Compound; Space group; Method; Computed bandgap [eV]
As2 Ca1 Mg1 Sr1; Cmc2_1; HSE06; 1.5
C16H14Cl2N2O2; P-1; r²SCAN+rVV10; 2.0
Co4 Ni3 V2; C2/m; r2SCAN; 0.0
Ag1 Cl5 Rb1 Sc1; C2/c; r²SCAN+rVV10; 2.9